First-principles data

Within transition-state theory on r²SCAN+rVV10 (no better than guessing on published processes), the initial uptake of Mo(CO)6 with no inhibitor on uncovered NiAl(110) compared with amorphous SiO₂ having an OH density of 4.1 nm⁻² (gas-phase precursor at a pressure of 10 Pa) (remark: this method missed its lab check on sticking probabilities; first steps on ideal surfaces, not a film's selectivity; one patch of a glass that a learned potential made; the limits are for a further step that takes 1 s or no time; the slab has a lower form; this approach missed its lab check on selectivity) is found to have a lower limit of lg(r_NiAl(110)/r_SiO₂) at 350 °C of 4.6 and a log10(r_NiAl(110)/r_SiO₂) upper bound (350 °C) of 7.9.